At the r²SCAN ΔSCF on r²SCAN+rVV10 geometries level, a surface Zr atom (bonded to 6 O, and to N of the adsorbate; 1.0 Å below the adsorbate-free surface's top heavy atom) beside the adsorbed product of the step O-H* + Ta(NtBu)(NEt2)3 → O-Ta(NtBu)(NEt2)2* + HNEt2 on hydroxylated (001) surface of monoclinic ZrO2 with 7.5 bridging OH groups per nm² (coverage = 0.93/nm2) (remark: its lab check passed, but had no case like this; its calibration, in a metal, may not carry over; the product may have lower forms; less sure for a transition metal in a compound) shows a Zr 3d5/2 core-level binding energy (CLBE, from the surface's pre-adsorption vacuum level, aligned to one measured peak) of 186.48 eV.